formula  case  functional  remark  result
reaction Ru(dmpd)* → Ru* + dmpd* on Ru(10-11)  dmpd: 2,4-dimethylpentadienyl  r²SCAN+rVV10//rev-vdW-DF2  this method puts whole depositions too far uphill  reaction energy at infinite separation of the adsorbed species -0.05 eV
diamond cubic Si  C at a substitutional site complexed with Zn at a substitutional site (C(Si)–Zn(Si)), charge 0, spin 1, about C3v symmetry, nucleus: Si with 4 Si at 2.35 to 2.37 Å, 2.35 Å from the atom with the most spin, mean of 3 alike  r²SCAN on HSE06 geometries  -  local spin population from Voronoi analysis 0.007 electrons
clean MgO(100) surface  etch step COF2(g) → COF (on 1 Mg and 1 O) + F (on 2 Mg) (COF2 breaking its C-F bond), 1.41 nm² cell  r²SCAN+rVV10  the saddle covers only a later part of the step; the saddle may be that of another motion; so low a frequency is only rough  transition-state imaginary frequency ν‡ (lower limit) 94 1/cm
a free-standing (111) film of 4 cation layers cut from polar orthorhombic (Pca21) HfO2  polar axis c, with 1 × (OH⁻ added on the positive face and H⁺ added on the negative face) per 45 Å² cell  r²SCAN+rVV10  not checked against measurements  mean bond length of oxygen with 2 cation neighbours on the negatively polarised face 2.00 Å; mean Bader charge on O atoms coordinated to 2 cations on the negatively poled surface -1.28 e; mean bond length of oxygen with 3 cation neighbours on the negatively polarised face 2.14 Å; mean Bader charge on O atoms coordinated to 3 cations on the negatively poled surface -1.33 e; mean bond length of oxygen with 4 cation neighbours on the negatively polarised face 2.17 Å; mean Bader charge on O atoms coordinated to 4 cations on the negatively poled surface -1.33 e
OH-terminated SiO₂(101) (α-cristobalite, single silanols, 4.9 OH nm⁻²)  etch step (*O)3SiF + HF(g) + MeOH(g) → (*O)2SiF2 + *OH + CH3OH(g) (HF breaking the Si-O back bond, with MeOH as the proton's relay), 1.63 nm² cell  HSE06-D3(BJ)//r²SCAN+rVV10 with a CCSD(T) cluster correction  not checked against measurements  total adsorption energy of the two co-adsorbed reactants (negative for exothermic adsorption) -1.33 eV; net energy change from isolated reactants to isolated products 0.25 eV; E(adsorbed products) − E(separated reactants) -0.34 eV
tetragonal (P42/nmc) ZrO₂ doped with 6.25 at.% Ce (cation basis)  clamped to the polar phase's (111) plane at +2% biaxial strain, in its own lowest orientation, one quasi-random Zr30Ce2O64 cell  r²SCAN+rVV10  the tetragonal cell is distorted, and is tetragonal only on average  Bader charge of Ce (average) 2.42 e; Bader charge of Zr (average) 2.69 e; Bader charge of O (average) -1.34 e
the gas-phase dissociative electron attachment e⁻ + CHF2CF2CHF2 → CHF2CFCHF2 + F⁻  parent molecule: 1,1,2,2,3,3-hexafluoropropane  ωB97M-V//ωB97X-D3(BJ)  not checked against measurements  E_th (thermochemical, 0 K) 1.69 eV
bare beta-Ga₂O₃(010)  reaction Ga(CH3COO)* + CH3COOH(g) → Ga(CH3COO)2* + H* (on O) at a top Ga atom (originally bonded to 3 O), 1.37 nm² cell  ωB97M-V//r²SCAN+rVV10  not checked against measurements; a state may be metastable; the surface is metastable, as it has a lower form  ligand-uptake reaction energy -3.23 eV
O-site N dopant in a-InGaZnO₄  charge -1, as a nitride ion, with N bonded to Zn at 1.92 Å, In at 2.04 Å, In at 2.12 Å, In at 2.15 Å  r²SCAN  a learned potential made the glass  highest harmonic frequency from a partial Hessian of the defect atoms only 718 1/cm; net atomic charge of that N from Bader analysis -1.54 e
amorphous indium gallium zinc oxide with an atomic ratio of In:Ga:Zn = 2:1:1  O atom (bonded to 3 In and 1 Ga; 3.62 Å from the defect) at an O vacancy (charge +2; the missing O was bonded to 2 In and 2 Zn; nearest metals Zn at 2.2 Å, Zn at 2.4 Å, In at 2.5 Å, In at 2.7 Å and Ga at 2.9 Å)  LAK on r²SCAN geometries  such values missed their lab check; a learned potential made the glass; includes a lasting rearrangement of the glass; the sign means little, as η is near 1  ¹⁷O quadrupole coupling C_Q (eQV_zz/h) -1.92 MHz
H-terminated Si(001)-(2×1) except at the reaction site  reaction Ge2H6(g) → Ge2H5* + H* (dissociative adsorption) at the two atoms of one dimer (bare Ge and bare Ge), 2.36 nm² cell  r²SCAN+rVV10  not checked against measurements  reactant adsorption energy (negative if bound) -0.53 eV; E(product) − E(separated reactants) -2.12 eV
NH₂/NH₃-terminated AlN(0001), with NH₂ on 3/4 and NH₃ on 1/4 of the topmost Al atoms  reaction N-H* + MoO2Cl2 → N-MoO2Cl* + HCl, 1.00 nm² cell  ωB97M-V//r²SCAN+rVV10  not checked against measurements; other bonds change too; the polar slab has an unscreened field  E(separated products) − E(separated reactants) -0.23 eV